First-principles data

Mg2CuNiGe2 (space group Ibam), (010) surface, 18.5 Å film
functional: hybrid DFT (HSE06)
electronic DOS in a window of about ±0.2 eV centered on the Fermi energy: 0.378 states/eV per atom

RuNiCu2 (space group R3m)
functional: DFT (PBEsol)
electronic DOS in a window of about ±0.2 eV centered on the Fermi energy: 0.942 states/eV per atom
mean magnitude of the group velocity on the Fermi surface: 3.371 10⁵ m/s
VRH shear modulus G: 88.77 GPa
Young's modulus E in the Hill approximation: 234.2 GPa
stiffness matrix element C11: 372.8 GPa
stiffness matrix element C12: 166.0 GPa

Nb4GaGe (space group P4/mcc), (101) surface, 4.0 Å film
functional: vdW-DF2
electronic DOS in a window of about ±0.2 eV centered on the Fermi energy: 1.018 states/eV per atom

(001)-oriented MnCoPt$_2$Ni$_2$ surface (space group P2/m, monoclinic), 12.7 Å slab
functional: DFT (r2SCAN)
electronic DOS in a window of about ±0.2 eV centered on the Fermi energy: 0.589 states/eV per atom
spin polarization around the Fermi energy: -40.57 %
largest atomic spin magnetic moment: 3.812 Bohr magnetons

CsCl-type NpTe
functional: hybrid DFT (HSE06)
electronic DOS in a window of about ±0.2 eV centered on the Fermi energy: 1.344 states/eV per atom
spin polarization around the Fermi energy: 91.65 %
largest atomic spin magnetic moment: 4.176 Bohr magnetons

Hf2TaIr (space group P4/mmm), (110) surface, 9.2 Å film
functional: DFT (PBEsol)
electronic DOS in a window of about ±0.2 eV centered on the Fermi energy: 0.831 states/eV per atom

(100)-oriented FeCoPt surface (space group I4mm, tetragonal), 6.7 Å slab
functional: hybrid DFT (HSE06)
electronic DOS in a window of about ±0.2 eV centered on the Fermi energy: 0.323 states/eV per atom
spin polarization around the Fermi energy: -24.09 %
largest atomic spin magnetic moment: 3.380 Bohr magnetons

SrPdSb (space group I41md), (100) surface, 4.5 Å film
functional: DFT (LDA)
remark: doubtful
electronic DOS in a window of about ±0.2 eV centered on the Fermi energy: 0.605 states/eV per atom

V5Au (space group Cmmm), (100) surface, 6.5 Å film
functional: HISS
electronic DOS in a window of about ±0.2 eV centered on the Fermi energy: 0.732 states/eV per atom

(110)-oriented Pt$_8$Ga surface (space group I4/mmm, tetragonal), 11.7 Å slab
functional: r²SCAN+SOC
electronic DOS in a window of about ±0.2 eV centered on the Fermi energy: 0.980 states/eV per atom

(11$\bar{2}$0)-oriented Hf$_2$S surface (space group P$\bar{3}$m1, trigonal), 5.1 Å slab
functional: r²SCAN+SOC
electronic DOS in a window of about ±0.2 eV centered on the Fermi energy: 0.919 states/eV per atom

BaPdInSn$_2$ (space group I4mm, tetragonal)
functional: HISS
electronic DOS in a window of about ±0.2 eV centered on the Fermi energy: 0.306 states/eV per atom

(010)-oriented La$_6$NSe$_3$S$_2$ surface (space group C2/m, monoclinic), 18.4 Å slab
functional: BEEF-vdW
electronic DOS in a window of about ±0.2 eV centered on the Fermi energy: 0.638 states/eV per atom

(010)-oriented BaCu$_2$Al surface (space group Pmmn, orthorhombic), 13.9 Å slab
functional: hybrid DFT (HSE06)
remark: doubtful
electronic DOS in a window of about ±0.2 eV centered on the Fermi energy: 0.455 states/eV per atom

(001)-oriented PoSe$_3$ surface (space group Im$\bar{3}$m, cubic), 17.6 Å slab
functional: WC
electronic DOS in a window of about ±0.2 eV centered on the Fermi energy: 0.618 states/eV per atom

(11$\bar{2}$0)-oriented ε-Fe2N-type W$_2$C surface, 5.2 Å slab
functional: DFT (r2SCAN)
electronic DOS in a window of about ±0.2 eV centered on the Fermi energy: 0.493 states/eV per atom

(110)-oriented La$_5$Ag$_3$ surface (space group P4/mmm, tetragonal), 13.3 Å slab
functional: DFT (PBEsol)
electronic DOS in a window of about ±0.2 eV centered on the Fermi energy: 1.229 states/eV per atom

Pd6Au2Ag (space group C2/m), (001) surface, 7.9 Å film
functional: r²SCAN+SOC
electronic DOS in a window of about ±0.2 eV centered on the Fermi energy: 1.111 states/eV per atom

(110)-oriented Ti$_2$Ni$_3$Si$_4$ surface (space group Cmce, orthorhombic), 7.0 Å slab
functional: WC
electronic DOS in a window of about ±0.2 eV centered on the Fermi energy: 0.548 states/eV per atom

TiMoAl$_2$ (space group Imm2, orthorhombic)
functional: HSE03
remark: doubtful: the average over energy may be far from the value at the Fermi level itself, and can even change the other way
electronic DOS in a window of about ±0.2 eV centered on the Fermi energy: 0.523 states/eV per atom

Hf$_4$InC$_2$Sb, slab cut parallel to the (11$\bar{2}$0) plane, approximately 8 Å thick, indexed in the ordered unit cell, with P on the outermost Sb sites
functional: DFT (r2SCAN)
electronic DOS in a window of about ±0.2 eV centered on the Fermi energy: 0.461 states/eV per atom

(100)-oriented LaScTiIr$_2$ surface (space group I$\bar{4}$m2, tetragonal), 8.5 Å slab
functional: TM
electronic DOS in a window of about ±0.2 eV centered on the Fermi energy: 0.973 states/eV per atom

(100)-oriented Ru$_6$Pt surface (space group C2/m, monoclinic), 4.4 Å slab
functional: vdW-DF
electronic DOS in a window of about ±0.2 eV centered on the Fermi energy: 1.595 states/eV per atom

(110)-oriented Ba$_3$LaAg$_4$ surface (space group P4/mmm, tetragonal), 8.3 Å slab
functional: DFT (r2SCAN)
electronic DOS in a window of about ±0.2 eV centered on the Fermi energy: 0.972 states/eV per atom

(100)-oriented Nb$_6$NiCu surface (space group I4/mmm, tetragonal), 11.6 Å slab
functional: DFT (PBEsol)
electronic DOS in a window of about ±0.2 eV centered on the Fermi energy: 1.110 states/eV per atom

HfTaSe (space group P4/nmm), sheet, 3 layers
functional: rev-vdW-DF2
electronic DOS in a window of about ±0.2 eV centered on the Fermi energy: 0.606 states/eV per atom

NiAgCu4 (space group P-3m1), (10-10) surface, 6.7 Å film
functional: hybrid DFT (HSE06)
remark: doubtful
electronic DOS in a window of about ±0.2 eV centered on the Fermi energy: 0.233 states/eV per atom

SrGa$_2$Si$_2$ (space group P$\bar{3}$m1, trigonal)
functional: DFT (LDA)
electronic DOS in a window of about ±0.2 eV centered on the Fermi energy: 0.208 states/eV per atom

(100)-oriented Nb$_2$S surface (space group C2/m, monoclinic), 6.8 Å slab
functional: hybrid DFT (HSE06)
electronic DOS in a window of about ±0.2 eV centered on the Fermi energy: 0.437 states/eV per atom

GeP (space group R$\bar{3}$m, rhombohedral), two-dimensional (2D) nanosheet, 4L
functional: rVV10
electronic DOS in a window of about ±0.2 eV centered on the Fermi energy: 0.067 states/eV per atom

VSe$_2$ (space group P$\bar{6}$m2, hexagonal), two-dimensional (2D) nanosheet, 2L
functional: rVV10
electronic DOS in a window of about ±0.2 eV centered on the Fermi energy: 0.276 states/eV per atom
spin polarization around the Fermi energy: -68.52 %
largest atomic spin magnetic moment: 0.953 Bohr magnetons

(11$\bar{2}$0)-oriented Ta$_4$GaAlC$_2$ surface (space group P$\bar{6}$m2, hexagonal), 6.2 Å slab
functional: r²SCAN+D3(BJ)-ATM
electronic DOS in a window of about ±0.2 eV centered on the Fermi energy: 0.531 states/eV per atom